Computed values

Formula & Functional & Remark & Result \\
\hline
H in Rh with 10 ppm Ir at 175 °C and −1.5 GPa & PBE with harmonic transition-state theory and trapping & positive pressure is hydrostatic tension & log10 of the apparent diffusion coefficient in m²/s -11.90 \\
hydrogen dissolved in W alloyed with 8 ppm Nb at 280 °C & PBE with harmonic transition-state theory and trapping & - & log10 of the apparent diffusion coefficient in m²/s -8.491; base-10 logarithm of the permeability coefficient in mol/(m s Pa^½) -17.87 \\
H in the Mo matrix with 10 ppm Sc solute at +0.8 GPa and a temperature of 250 °C & PBE with harmonic transition-state theory and trapping & positive pressure is hydrostatic tension & log10 of the apparent diffusion coefficient in m²/s -8.219; base-10 logarithm of the permeability coefficient in mol/(m s Pa^½) -14.27 \\
hydrogen dissolved in W alloyed with 8 ppm Zr at 280 °C & PBE with harmonic transition-state theory and trapping & - & log10 of the apparent diffusion coefficient in m²/s -8.495; base-10 logarithm of the permeability coefficient in mol/(m s Pa^½) -17.87 \\